Calculated properties

Calculations on the reaction N2H4* → 2 NH2* on Ru(0001) precovered with 1.9 (EtCp) per nm² (simulation cell of 1.59 nm² in the surface plane) with harmonic transition-state theory on RPBE//rev-vdW-DF2 (remark: the reactant is unbound in this method, so this means little) yield a log10 of the forward rate constant in s⁻¹ (200 °C) of 10.5, a log10 of the forward rate constant in s⁻¹ (300 °C) of 11.0 and a log10 of the forward rate constant in s⁻¹ (400 °C) of 11.3.
With harmonic transition-state theory on RPBE//rev-vdW-DF2, we obtain for the reaction Mo(CH2CHCH2)Cp(CO)2* → Mo(CH2CHCH2)(CO)2* + (Cp)* on Mo(110) precovered with 1.7 (Cp) per nm² (simulation cell of 1.75 nm² in the surface plane) (remark: an adsorbed state may be short-lived; a lower path may have been missed; only an estimate, as no saddle converged; may be too fast, as any rise to the separated fragments isn't counted; DFT didn't follow the whole path) a log10 of the forward rate constant in s⁻¹ (200 °C) of -5.3, a log10 of the forward rate constant in s⁻¹ (300 °C) of -1.8 and a log10 of the forward rate constant in s⁻¹ (400 °C) of 0.7.